Simulation summary

ReB4 (P63/mmc) was studied in DFT-PBE, where its magnetic moment equals 0.0 μB/atom.
Within DFT-r2SCAN, YNaK$_{2}$F$_{6}$ (P2$_{1}$/c, #14) is found to have a magnetic moment of 0.0 μB/atom.
ordered Na$_{0.5}$Li$_{0.5}$MnCl$_{3}$ (Pmn2$_{1}$, #31) was studied in DFT-r2SCAN, where its magnetic moment equals 0.0 μB/atom.
Sm2(O2)3 (R-3c) was studied in DFT-r2SCAN (remark: 4f moments left out), where its magnetic moment equals 0.0 μB/atom.
CrSCl (F$\bar{4}$3m, #216) was studied in DFT-PBE, where its magnetic moment equals 0.0 μB/atom.
Within r2SCAN+rVV10, InLuRb$_{2}$Br$_{6}$ (P1, #1) is found to have a magnetic moment of 0.0 μB/atom.
Within r2SCAN+rVV10, V$_{2}$NbRbO$_{8}$ (Pnma, #62) is found to have a magnetic moment of 0.0 μB/atom.
Within r2SCAN+rVV10, Nb$_{4}$Cu$_{3}$S$_{8}$ (P2/m, #10) is found to have a magnetic moment of 0.0 μB/atom.